Simulation summary

Task: estimate the HSE06//r2SCAN+rVV10 result for the removal of one surface atom as SrCl2(g) on tetragonal SrTiO<sub>3</sub>(001) surface with SrO termination, bare to begin with, plus 5.0 adsorbed HCl per nm² (1.21 nm² cell) (remark: not checked against measurements; a rebuilt layer, which a real surface needn't reach; an upper bound).
Answer: removal energy at the easiest site found, with any ligands taken from the surface 3.34 eV

Q: What does optB88-vdW//rev-vdW-DF2 give for CH<sub>3</sub>CH(CH<sub>3</sub>)OH* dissociation to CH<sub>3</sub>C(CH<sub>3</sub>)OH* + H* on C<sub>6</sub>H<sub>6</sub>/Mo(110) with 1.7 C<sub>6</sub>H<sub>6</sub> species/nm² (1.75 nm² cell) (remark: the same calculation in rev-vdW-DF2 missed its lab check on clean surfaces' barriers)?
A: The activation barrier relative to the adsorbed reactant is 0.99 eV.

Task: estimate the LDA on r2SCAN+rVV10 geometries result for a free-standing (101) film of 6 cation layers cut from anatase (I41/amd) TiO2 (2×1 cell, bare, doped with 2 In for Ti and 1 O vacancy per 39 Å² cell, dopants in the outermost cation layer) (remark: not checked against measurements).
Answer: solution energy (taking up bixbyite In2O3 and giving off rutile TiO2) 1.140 eV per In and change in E<sub>vac</sub>(dopant side) − E<sub>vac</sub>(far side) due to doping -0.56 eV

Q: What does r2SCAN give for an O atom (bonded to 1 In and 2 Ga; 3.35 Å from the defect) at interstitial H (charge -1; as H on metal; nearest metals Ga at 1.6 Å, Zn at 2.7 Å, Ga at 3.1 Å, Ga at 3.2 Å and Zn at 3.3 Å) in amorphous 1:4:1 indium-gallium-zinc oxide (remark: such values missed their lab check; a learned potential made the glass; usually not the lowest form at this charge)?
A: The C_Q (e²qQ/h) of ¹⁷O is 4.39 MHz and the EFG asymmetry parameter η is 0.65.

Task: estimate the PBEsol on r2SCAN geometries result for the point defect Os<sub>Al</sub> in cubic ScAl (Pm-3m) (remark: not checked against measurements).
Answer: heat of solution of osmium (references: bulk Os and bulk Al) -0.38 eV

Q: What does HSE06 give for the point defect Cu<sub>Y</sub> in cubic Y<sub>2</sub>O<sub>3</sub> (charge 0, spin 1, on the Y site with 6 O at a mean 2.28 Å, about S6 symmetry, nucleus: Y with 6 O at 2.24 to 2.33 Å, 3.97 Å from the atom with the most spin, mean of 6 alike) (remark: hardly checked against measurements for such a metal; the isotropic part lacks core polarization)?
A: The isotropic hyperfine constant a of yttrium-89 is -1.14 MHz and the ⁸⁹Y dipolar hyperfine coupling constant T (A∥ = A<sub>iso</sub> + 2T) is -0.38 MHz.

Q: What does r2SCAN-D4/SMD//B3LYP-D4 give for H<sub>3</sub>PO<sub>4</sub>-mediated Si–N bond cleavage in the Si(NH<sub>2</sub>)<sub>2</sub>(OH)-NHSiH<sub>3</sub> cluster model of SiN_x in water (no further explicit waters, etchant at 1 mol/L, associative path) (remark: this method missed its lab check)?
A: The Gibbs free energy of the fourth transition state (Si-N bond cleavage) relative to the separated reactants at 25 °C is -38.1 kJ mol⁻¹ and the Gibbs free energy change from the separated reactants to the product complex at 25 °C is -76.7 kJ mol⁻¹.

Q: What does HSE06 on r2SCAN geometries give for GaAlAs<sub>2</sub>:Se (P-4m2, [Se] = 6.8×10²⁰ cm⁻³, 3.12% of As sites) (ordered alloy, periodic array of neutral dopants, at the undoped r2SCAN lattice, no spin-orbit coupling) (remark: this method missed its lab check)?
A: The calculated bandgap shift upon doping, measured between the host-like band edges is -0.020 eV.

Q: What does r2SCAN on HSE06 geometries give for the S<sub>C</sub>–S<sub>C</sub> complex in 4H-SiC (4H polytype, charge +1, spin 1/2, on the hexagonal site of C and the quasi-cubic site of C, about Cs symmetry, nucleus: C with 4 Si at 1.84 to 1.89 Å, 1.86 Å from the atom with the most spin, mean of 2 alike)?
A: The Voronoi spin population of the atom is 0.027 electrons.

Task: estimate the rev-vdW-DF2 result for Al(N(CH<sub>3</sub>)<sub>2</sub>)Br<sub>2</sub> adsorbed on the Al-terminated (110) surface of D0₂₃ ZrAl<sub>3</sub>.
Answer: minimum Al-Al bond length between adsorbate and surface 2.84 Å, minimum adsorbate–surface Al–Zr distance 2.87 Å, minimum adsorbate–surface Br–Al distance 2.53 Å, minimum adsorbate–surface N–Al distance 2.02 Å, maximum Al-Br bond length within the adsorbate 2.60 Å and Al–N bond length in the adsorbate 1.99 Å

Task: estimate the r2SCAN result for interstitial oxygen near the interface between amorphous SiO<sub>2</sub> and amorphous InGaZnO<sub>4</sub> in model 2 (5.2 Å into the amorphous InGaZnO4 from interface 2, bonded to 1 O at charge +2, bonded to 1 Si + 2 Zn at charge -2, Fermi level at the VBM of amorphous InGaZnO4, against O2 molecules) (remark: one site in one model; its depth differs with its charge; not checked against measurements).
Answer: formation energy (q = +2) 0.98 eV, formation energy (q = +1) 0.84 eV, formation energy (q = -1) 1.85 eV and formation energy (q = -2) 2.46 eV

Task: estimate the RPBE//rev-vdW-DF2 result for the dissociation of SiH<sub>3</sub>N(C(CH<sub>3</sub>)(NCH(CH<sub>3</sub>)<sub>2</sub>))(CH(CH<sub>3</sub>)<sub>2</sub>)* into iPr-amd* and SiH<sub>3</sub>* on the Cu(111) surface (iPr-amd: N,N'-diisopropylacetamidinate) (remark: a lower, chelated state may have been missed; the reactant is unbound in this method, so this means little).
Answer: activation barrier relative to the adsorbed reactant 0.62 eV

Q: What does HSE06 on r2SCAN+rVV10 geometries give for an antiparallel bilayer of MgCl2 on HfS2 in AbC AcB stacking (sites lettered from the bottom, anions in capitals, strained to a common lattice) (remark: not checked against measurements)?
A: The calculated VBM–CBM gap is 2.07 eV.

Q: What does ωB97M-V with measured sublimation enthalpies give for the reaction 1/2 Al(CH3)3(g) + NiCl2(g) → Ni(s) + 1/2 Al(CH3)Cl2(g) + CH3Cl(g) (remark: this method missed its lab check)?
A: The enthalpy of reaction at 298 K is -2.06 eV.

Task: estimate the r2SCAN on r2SCAN+rVV10 geometries result for a surface O atom (bonded to H and Al, and to In of the adsorbate; 0.5 Å below the adsorbate-free surface's top heavy atom) beside the adsorbed product of the step O-H* + InMe3 → O-InMe2* + CH4 on amorphous Al2O3 with 7.2 OH per nm² (coverage 0.90 per nm²) (remark: one small patch, and a learned potential made the glass; the surface is metastable, as it has a lower form; the product may have lower forms).
Answer: O Bader charge (ground state) -1.39 e and QTAIM charge of O in the presence of the core hole, including the hole's charge -1.01 e

Q: What does r2SCAN+rVV10 give for the band of the bend of CH bonded to two C and Zr (the 5th highest in wavenumber of 6 such; 2 modes per cell) at the reacting site after the step O-SiMe3* + ZrCp(NMe2)3 → O-Zr(C5H5)(NMe2)2* + SiMe3(NMe2) (earlier: SiMe3(NMe2) binds at O-H and loses NMe2 as HNMe2) on α-cristobalite SiO<sub>2</sub>(101) slab bearing 4.9 single silanols (≡Si-OH) per square nanometer of surface (1.6 nm² cell) (remark: such values missed their lab check in r2SCAN+rVV10; the product may have lower forms)?
A: The intensity-weighted band center in the harmonic approximation is 909 cm⁻¹ and the harmonic frequency ω of the deuterated analog (D for H) is 737 cm⁻¹.

Q: What does optB86b-vdW on r2SCAN geometries give for vacancy-mediated rhenium diffusion in tetragonal Ti<sub>2</sub>N (P4<sub>2</sub>/mnm) (on Ti's site, paired with a vacancy of Ti, rich limits set by the pure elements or spontaneous vacancies, ignoring other compounds) (remark: the same calculation in r2SCAN missed its lab check; diffusion in real samples may be far faster)?
A: The E<sub>a</sub> for diffusion, equilibrium c<sub>v</sub>, Ti-rich is 7.09 eV and the E<sub>a</sub> for diffusion, equilibrium c<sub>v</sub>, N-rich is 4.91 eV.

Task: estimate the HSE06 on r2SCAN geometries result for an In atom (with a share of the trapped electrons; neighbours O at 2.16, 2.16, 2.26, 2.37 and 2.58 Å; nearest metal In at 2.86 Å; 3.84 Å from the defect) at interstitial H (charge -1; as a hydroxyl; nearest metals In at 2.4 Å, In at 2.5 Å, In at 2.7 Å, In at 2.9 Å and In at 2.9 Å) in amorphous In2O3 (remark: such values missed their lab check, which had only other elements; a learned potential made the glass; it may ionize in a larger cell; metals trap two of the electrons, and in HSE06 such forms are almost never as stable as charge +1; includes a lasting rearrangement of the glass).
Answer: ¹¹⁵In nuclear quadrupole coupling constant (C_Q) 237 MHz and EFG asymmetry parameter η 0.21

Q: What does HSE06 ΔSCF on r2SCAN+rVV10 geometries give for a surface Si atom (bonded to 2 Si and Ge, and to Sn of the adsorbate; 0.1 Å below the adsorbate-free surface's top heavy atom) beside the adsorbed product of the step Si-H* + Sn(NMe2)4 → Si-Sn(NMe2)3* + HNMe2 on Si0.5Ge0.5(100)-(2×1), with one H on each dimer atom (coverage 0.82 per nm²) (remark: its lab check passed, but had no case like this; one random arrangement of the alloy; the product may have lower forms)?
A: The Si 2p3/2 core ionization energy (relative to the vacuum level of the surface with no adsorbate, calibrated using one experimental peak) is 104.10 eV and the silicon 2p3/2 core-electron binding energy shift (ΔCEBE) from the same level in the substrate is 0.10 eV.

Task: estimate the r2SCAN+rVV10 result for the reaction Te (adatom) + Sb (top layer) → Te (top layer) + Sb (adatom) (incorporation of an adatom) on clean GaSb(110) (1.58 nm² cell).
Answer: bond length averaged over the Te adatom's bonds to the host lattice 2.79 Å and mean bond length ⟨d(Te–host)⟩ for Te in the first surface layer 2.68 Å

Task: estimate the r2SCAN molecular dynamics result for one impact of a neutral 5 eV F atom on 1L-MoS<sub>2</sub> (incident along the normal, aimed at a point 0.1 Å from the highest Mo atom, on a line that passes 1.77 Å from S at the top and 1.80 Å from S at the top, slab at 0 K, depths below the host's highest atom, negative above it) (remark: one trajectory, not a mean).
Answer: potential energy gain after 1.2 fs -0.47 eV, potential energy gain after 9.6 fs -0.57 eV, potential energy gain after 18.1 fs -0.34 eV, potential energy gain after 27.3 fs 1.53 eV, potential energy gain after 48.3 fs 2.53 eV and potential energy gain after 81 fs 2.76 eV

Task: estimate the ωB97M(2) with measured sublimation enthalpies result for the reaction Co(iPr-amd)2(g) + 12 HCOOH(g) → Co(s) + 4 HCN(g) + 24 CO(g) + 27 H2(g) (iPr-amd: N,N'-diisopropylacetamidinate) (remark: the same calculation in ωB97M-V missed its lab check).
Answer: enthalpy of reaction at 298 K 27.14 eV

Task: estimate the r2SCAN on PBEsol geometries result for substitutional Sc on the Ta site at the 1/2⟨111⟩ screw dislocation in cubic Ta (Im-3m) (Burgers vector 1/2⟨111⟩, line along ⟨111⟩, one defect per 8.5 Å of line) (remark: this method missed its lab check).
Answer: segregation energy to the dislocation, sign chosen so that positive means attraction 0.24 eV

Q: What does r2SCAN give for N on Ge's site next to a vacancy of Ge in diamond-cubic Ge (Fd-3m) (in its lowest form at each charge)?
A: The lowest principal value of the force dipole tensor at defect charge q = -2, Fermi level at the top of the valence band (positive when it dilates the crystal) is -24.4 eV, the intermediate principal value of the elastic dipole tensor (positive = expansive) for charge state -2, Fermi level at the VBM is -16.2 eV and the maximum eigenvalue of the elastic dipole tensor P<sub>ij</sub> for q = -2 and E<sub>F</sub> = E<sub>VBM</sub> (positive = expansive) is -4.7 eV.

Task: estimate the r2SCAN ΔSCF result for the O atom (of those within 4 Å) whose 1s level changes most at an O vacancy holding one H (charge -1; with two electrons trapped on metals) in amorphous 1:3:2 indium-gallium-zinc oxide (remark: not checked against measurements; a learned potential made the glass; without the cell's charged background, about 0.2 eV higher per unit of positive charge; some sites may ionize in a larger cell; some sites aren't minima in HSE06; some sites include a lasting rearrangement of the glass; most sites are probably less stable than at charge +1).
Answer: mean O 1s binding energy of 26 sites minus that of all O atoms in the defect-free film -0.41 eV, E<sub>b</sub>(O 1s, lowest of 26 sites) − E<sub>b</sub>(O 1s, defect-free film mean) -1.13 eV, XPS binding-energy shift of O 1s from the oxygen average in the defect-free film (highest value among 26 sites) 0.42 eV, mean core-level binding-energy shift ΔE<sub>B</sub> of O 1s (7 sites bonded to 2 Ga and 1 Zn, zero at the O average of the defect-free film) -0.23 eV, mean core-level binding-energy shift ΔE<sub>B</sub> of O 1s (3 sites bonded to 1 Ga and 2 Zn, zero at the O average of the defect-free film) -0.65 eV and mean core-level binding-energy shift ΔE<sub>B</sub> of O 1s (3 sites bonded to 1 In and 2 Ga, zero at the O average of the defect-free film) -0.29 eV

Q: What does r2SCAN give for a Zn atom (with a share of the trapped electrons; neighbours O at 2.00, 2.13 and 2.19 Å; nearest metal Ga at 2.70 Å; 1.56 Å from the defect) at an O vacancy (charge 0; the missing O was bonded to 1 Ga and 2 Zn; nearest metals Zn at 1.6 Å, Zn at 1.6 Å, Ga at 1.6 Å, Zn at 3.3 Å and Zn at 3.4 Å) in amorphous ternary oxide containing gallium and zinc in a mole ratio of 1 to 2 (remark: such values missed their lab check; a learned potential made the glass)?
A: The ⁶⁷Zn NMR quadrupolar coupling parameter C_Q is -22.2 MHz and the EFG asymmetry parameter η is 0.17.

Task: estimate the PBEsol result for Ce-doped polar orthorhombic ZrO<sub>2</sub> (Pca2₁) with Ce on 6.25% of cation sites ((001) film at +3% biaxial strain, one quasi-random Zr30Ce2O64 cell, uniform polarization reversal with the polar and spacer layers swapping roles) (remark: not checked against measurements).
Answer: polarization switching barrier 5.5 meV per formula unit, total energy change on polarization reversal with the dopant configuration frozen 0.0 meV per formula unit and half the switched polarization along c 38.8 μC cm⁻²

Task: estimate the TASK on r2SCAN geometries result for Tl-doped 3C-SiC (F-43m) with 6.25% of the C sites substituted (3.0×10²¹ cm⁻³) (periodic array of neutral dopants, at the undoped r2SCAN lattice, no spin-orbit coupling) (remark: not checked against measurements; one dopant per cell can't show mixed charge states).
Answer: host-band free-carrier count per dopant 0.00

Q: What does r2SCAN give for Ni on Ti's site in anatase TiO2 (I41/amd) (net spin 1 μB at charge -1 and 2 μB at charge -2) (remark: the carrier changes its orbital on the way; the host also self-traps holes; such barriers missed their lab check, and real ones can be far lower)?
A: The non-radiative hole-capture barrier by Marcus theory, starting from charge state -2 is 0.02 eV.

Task: estimate the PBEsol on rescaled r2SCAN geometries result for a free-standing (111) nanofilm (thickness 1.96 nm) of cubic Al<sub>2</sub>Sc (Fd-3m) (17 atomic layers, both faces Al-terminated and cut 1.64 Å above the next Sc layer).
Answer: density of states at the Fermi level 0.553 states/(eV atom)

Task: estimate the HSE06 result for the H<sub>i</sub>–Be<sub>Al</sub> complex in AlN (charge -1, spin 1/2, about Cs symmetry, nucleus: Be with 4 N at 1.81 to 1.86 Å, part of the defect, 2.37 Å from the atom with the most spin) (remark: this charge is never the stable one).
Answer: isotropic hyperfine coupling constant for ⁹Be -1.02 MHz, axial component b of the beryllium-9 hyperfine tensor (A∥ = A<sub>iso</sub> + 2b) -0.46 MHz, quadrupole interaction constant eQV_zz/h for ⁹Be -0.12 MHz, Voronoi spin population of the atom 0.001 electrons, site-projected net spin of s character (PAW sphere) 0.001 electrons and local p-channel spin population (PAW-sphere projection) 0.001 electrons

Task: estimate the ωB97M(2) with measured sublimation enthalpies and rev-vdW-DF2's formation energy of the solid result for the formation of NiAl(s), 2 CH<sub>3</sub>CHCH<sub>2</sub>(g) and 3 HI(g) from Ni(CH<sub>2</sub>CHCH<sub>2</sub>)<sub>2</sub>(g), AlI<sub>3</sub>(g) and 5/2 H<sub>2</sub>(g) (remark: the same calculation in ωB97M-V missed its lab check).
Answer: enthalpy of reaction at 298 K 1.07 eV